| Formula | Case | Method | Remark | Isotropic ⁶⁹Ga hyperfine interaction A_iso [MHz] | ⁶⁹Ga hyperfine tensor eigenvalue closest to zero [MHz] | Principal ⁶⁹Ga hyperfine coupling constant of intermediate magnitude [MHz] | Principal value of A(⁶⁹Ga) with the largest magnitude [MHz] |
|---|---|---|---|---|---|---|---|
| amorphous InGaZnO4 of low density (4.75 g/cm³) | Ga atom (neighbours O at 1.82, 1.84, 1.85 and 1.89 Å; nearest metal Zn at 2.71 Å; 4.13 Å from the defect) at an O vacancy (charge +1; the missing O was bonded to 2 In, 1 Ga and 1 Zn; nearest metals Ga at 1.9 Å, Zn at 2.4 Å, In at 2.7 Å, In at 2.8 Å and Zn at 3.4 Å) | r²SCAN | not checked against measurements; a learned potential made the glass; this method's Ga and In couplings were 30 to 70% too small in two measured radicals; the isotropic part lacks core polarization; this form is never the stable one in HSE06 | 48.2 | 45.5 | 46.2 | 52.9 |
| amorphous Ga2O3 | Ga atom (neighbours O at 1.85, 1.89, 1.95 and 2.32 Å; nearest metal Ga at 2.89 Å; 2.04 Å from the defect) with the most spin in its sphere at an O vacancy holding one H (charge 0; as H on metal; the missing O was bonded to 3 Ga; nearest metals Ga at 1.6 Å, Ga at 2.0 Å, Ga at 2.1 Å, Ga at 3.3 Å and Ga at 3.4 Å) | HSE06 on r2SCAN geometries | not checked against measurements; a learned potential made the glass; this method's Ga and In couplings were 30 to 70% too small in two measured radicals; the isotropic part lacks core polarization; this form is never the stable one in HSE06 | 1845 | 1786 | 1790 | 1960 |